Simulation summary

According to HSE, a neutral O interstitial in YCd2BiO6 (R3) (30-atom cell) has a calculated gap between filled and empty levels of 2.070 eV. At the HSE level, neutral antisite gallium on the indium sublattice (GaIn) (site 1 of 6) in In6GaP6Sb (Cm, no. 8) (calculated in a cell of 42 atoms) (remark: doubtful: the run may have ended in a false, metastable or unconverged electronic or spin state) shows a calculated gap between filled and empty levels of 0.162 eV. At the HSE level, substitutional antimony on the zinc site (SbZn) in NaZnAsO4 (I-4, no. 82) (substitution level 1/5) shows a calculated gap between filled and empty levels of 1.829 eV, a net spin moment of the cell of 1 μB and a largest spin moment on one atom of 0.241 μB. At the GFN1-xTB (tight binding) level, Ni substituting for Pt in 1T-PtS2 (P-3m1) (1 in 9) (remark: doubtful: it relaxed to a cell whose proportions differ from the given one's by over 8%) shows a calculated gap between filled and empty levels of 0.000 eV. According to r²SCAN, a neutral arsenic monovacancy (VAs) (site 1 of 4) in In5AlAs4Sb2 (P1, no. 1) (calculated in a cell of 24 atoms) has a calculated gap between filled and empty levels of 0.000 eV. At the HSE level, substitutional phosphorus on the sulfur site (PS) (next to 1 Ag, 1 Ga and 2 Zn) in AgZnGaS3 (Cm, no. 8) (substitution level 1/18) shows a calculated gap between filled and empty levels of 0.000 eV. At the LDA level, substitutional silicon on the carbon site (SiC) in Sc4CSn2 (I4/mmm, no. 139) (substitution level 1/5) shows a calculated gap between filled and empty levels of 0.000 eV. According to HSE, substitutional nickel on the zinc site (NiZn) in chalcopyrite ZnSnAs2 (substitution level 1/8) (remark: doubtful: the run may have ended in a false, metastable or unconverged electronic or spin state) has a calculated gap between filled and empty levels of 0.000 eV, a net spin moment of the cell of 0.250 μB and a largest spin moment on one atom of 0.344 μB. At the HSE06+D3(BJ) level, a neutral hafnium monovacancy (VHf) (site 2 of 2) in Hf3PtSe8 (P-3m1, no. 164) (calculated in a cell of 36 atoms) shows a calculated gap between filled and empty levels of 0.000 eV. According to LDA, Cu substituting for As in Ag3AsS4 (Pmn21) (1 in 4) has a calculated gap between filled and empty levels of 0.000 eV. According to DD-r2SCANH, a neutral H interstitial in tetragonal SrTiO3 (I4/mcm) (40-atom cell) has a calculated gap between filled and empty levels of 0.000 eV. According to HSEsol, substitutional iridium on the silicon site (IrSi) in orthorhombic SiS2 (substitution level 1/16) has a calculated gap between filled and empty levels of 1.401 eV, a net spin moment of the cell of 1 μB and a largest spin moment on one atom of 0.494 μB. At the B3LYP level, substitutional calcium on the gallium site (CaGa) in Ga2S2Te (I41md, no. 109) (with 25% calcium) shows a calculated gap between filled and empty levels of 1.375 eV, a net spin moment of the cell of 1 μB and a largest spin moment on one atom of 0.375 μB. At the GGA-PBEsol level, a neutral As vacancy (site 2 of 6) in InAl7As8 (Pmm2) (32-atom cell) shows a calculated gap between filled and empty levels of 0.000 eV. At the HSE level, substitutional bromine on the tellurium site (BrTe) (6-fold site) in AgTeO3 (P21/m, no. 11) (substitution level 1/8) shows a calculated gap between filled and empty levels of 1.499 eV, a net spin moment of the cell of 1 μB and a largest spin moment on one atom of 0.423 μB. According to rev-vdW-DF2, In7GaTe2Se6 (Pm) has a calculated gap between filled and empty levels of 0.149 eV.